Calculated properties

| compound | case | method | remark | BE(Ru 3d5/2) relative to the Fermi edge with single-line experimental calibration [eV] | Ru 3d5/2 BE shift from the substrate signal [eV] |
|---|---|---|---|---|---|
| clean Ru(0001) | surface Ru atom (bonded to 9 Ru, and to S of the adsorbate; level with the adsorbate-free surface's top heavy atom; one of 2 alike) beside the adsorbed product of the step EtSH → SEt* + H* (EtSH dissociates at a bond to H), coverage 0.99 × 10¹⁴ cm⁻² | PBEsol ΔSCF on r²SCAN+rVV10 geometries | its lab check passed, but had no case like this; the product may have lower forms | 279.73 | -0.26 |